{"compound": "CuP₂Se₆", "space_group": "C2/c", "method": "r2SCAN+rVV10", "orbital-resolved DOS at EF for Cu 3d (eV⁻¹ per Cu atom)": 0.56, "orbital-resolved DOS at EF for P 3p (eV⁻¹ per P atom)": 0.035, "orbital-resolved DOS at EF for Se 4p (eV⁻¹ per Se atom)": 0.51}
{"compound": "ordered Cs₁.₅Li₀.₅US₃", "space_group": "C2/m", "method": "DFT-HSE06", "calculated Eg (direct) [eV]": 2.34}
{"compound": "C₁₅H₁₃ClO₄", "space_group": "P1̄", "method": "DFT-HSE06", "calculated VBM–CBM gap [eV]": 3.42}
{"compound": "C₁₇H₁₇N₃", "space_group": "P1̄", "method": "DFT-HSE06", "calculated VBM–CBM gap [eV]": 4.44}
{"compound": "Y6CoBr10", "space_group": "P-1", "method": "r2SCAN+rVV10", "B/G": 1.56, "compressional wave velocity [km s⁻¹]": 3.12, "transverse acoustic velocity [km s⁻¹]": 1.83, "mean sound velocity vm [km s⁻¹]": 2.03, "θ_Debye [K]": 194, "minimum lattice thermal conductivity [W/m-K]": 0.39}
{"compound": "SrMgPd", "space_group": "P4/nmm", "method": "DFT-r2SCAN", "average partial charge on strontium by Bader partitioning [e]": 1.26, "average partial charge on magnesium by Bader partitioning [e]": 1.38, "average partial charge on palladium by Bader partitioning [e]": -2.64}
{"compound": "Al₃C₃Mn₄Ta₂", "space_group": "C2/c", "method": "DFT-r2SCAN", "nearest-neighbour bond length d(Mn–C) [Å]": 1.97, "nearest-neighbour bond length d(Ta–C) [Å]": 2.16, "nearest-neighbour Al–Al distance [Å]": 2.58}
{"compound": "Al₂Cl₈NaTl", "space_group": "R3̄", "method": "r2SCAN+rVV10", "hole effective mass in the ab plane [m_e]": 13, "hole effective mass along c [m_e]": 6.8}
{"compound": "B₆Ba₇GeO₁₈", "space_group": "R3̄", "method": "DFT-r2SCAN", "ab-plane effective electron mass [m_e]": 0.69, "electron mass parallel to the c-axis [m_e]": 0.57}
{"compound": "Cs₂HfLi₂Po₄", "space_group": "C222", "method": "r2SCAN+rVV10", "V/N [A^3/atom]": 39.2}
{"compound": "CuInPt", "space_group": "P4/nmm", "method": "DFT-r2SCAN", "interband ε2 at 0.5 eV": 139, "interband ε2 at 0.75 eV": 75, "interband ε2 at 1 eV": 36, "interband ε2 at 1.25 eV": 18, "interband ε2 at 1.5 eV": 11, "interband ε2 at 2 eV": 8.9}
{"compound": "BaTaVO6", "space_group": "P3", "method": "DFT-r2SCAN", "nearest-neighbour bond length d(V–O) [Å]": 1.76, "nearest-neighbour bond length d(Ta–O) [Å]": 1.89, "nearest-neighbour bond length d(Ba–O) [Å]": 2.67}
{"compound": "IrLi₂Mg", "space_group": "P4̄3m", "method": "DFT-r2SCAN", "small-sphere absorption in water over the 400–700 nm range [μm²/μm³]": 19, "small-sphere absorption in water over the 700–1350 nm range [μm²/μm³]": 4.1}
{"compound": "BiCa₂O₆Ta", "space_group": "Cmc2₁", "method": "DFT-r2SCAN", "energy separation ΔE to the next valence band [eV]": 0.49}
{"compound": "alpha-Bi2O3", "space_group": "P21/c", "method": "DFT-r2SCAN", "effective mass of electrons [m_e]": 0.79}
{"compound": "Bi₃Ca₃Ga", "space_group": "Pnma", "method": "r2SCAN+rVV10", "occupied Bi 6p band centre relative to EF [eV]": -2.12}
{"compound": "ordered Mg₀.₂Zn₀.₈Pt₃", "space_group": "P4/mmm", "method": "DFT-r2SCAN", "perceptual lightness L*": 85, "redness (a*)": -5, "b*": 3, "C*ab": 6}
{"compound": "Si₆Sr₅", "space_group": "Cmmm", "method": "DFT-r2SCAN", "formation enthalpy [eV per atom]": -0.50}
{"compound": "NbPu₃Rb₃S₈", "space_group": "R3̄m", "method": "r2SCAN+rVV10", "Pu atomic magnetic moment μ(Pu) [μ_B]": 4.70, "Nb atomic magnetic moment μ(Nb) [μ_B]": 0.74}
{"compound": "PbSe2", "space_group": "I4/mcm", "method": "r2SCAN+rVV10", "interband ε2 at 0.5 eV": 1.7, "interband ε2 at 0.75 eV": 3.6, "interband ε2 at 1 eV": 5.2, "interband ε2 at 1.25 eV": 6.5, "interband ε2 at 1.5 eV": 6.3, "interband ε2 at 2 eV": 7.8}
{"compound": "BaMgO₂", "space_group": "Cmcm", "method": "DFT-r2SCAN", "r²SCAN bandgap excluding SOC [eV]": 3.74}
{"compound": "In₇S₁₀", "space_group": "R32", "method": "r2SCAN+rVV10", "average atomic basin volume of indium from Bader analysis [Å3]": 18.9, "average atomic basin volume of sulfur from Bader analysis [Å3]": 31.3}
{"compound": "ordered Hf₀.₅Zr₀.₅Rh", "space_group": "Cmcm", "method": "DFT-r2SCAN", "shear elastic modulus [GPa]": 61.7, "modulus of elasticity in tension [GPa]": 166, "Poisson's ratio ν": 0.35, "mass per unit volume [g cm⁻³]": 11.1, "bulk modulus −V(∂P/∂V) [GPa]": 181, "elastic anisotropy index Aᵁ": 0.56}
{"compound": "Au₃Ga₂Pd₂", "space_group": "C2/m", "method": "DFT-r2SCAN", "bulk modulus K [GPa]": 128}